formula; symmetry; method; calculated least direct gap by G0W0 with spin-orbit coupling [eV]; calculated excess of the least direct gap over the band gap by G0W0 with spin-orbit coupling [eV]
AuBiPbF8; I-4; G0W0 from r2SCAN (with r2SCAN's spin-orbit coupling added); 4.95; 0.00
LiBTe2; I-42d; G0W0 from r2SCAN (with r2SCAN's spin-orbit coupling added); 2.15; 0.00
AlBaSiH; P3m1; G0W0 from r2SCAN (with r2SCAN's spin-orbit coupling added); 1.69; 0.37
NbRbS3; Cmc2_1; G0W0 from r2SCAN (with r2SCAN's spin-orbit coupling added); 1.63; 0.00
orthorhombic BaF2; -; G0W0 from r2SCAN (with r2SCAN's spin-orbit coupling added); 11.00; 0.00
InRhF6; R-3; G0W0 from r2SCAN (with r2SCAN's spin-orbit coupling added); 5.13; 0.06
KOCN; Ima2; G0W0 from r2SCAN; 8.49; 0.12
SnBrF; P4/nmm; G0W0 from r2SCAN (with r2SCAN's spin-orbit coupling added); 3.56; 0.25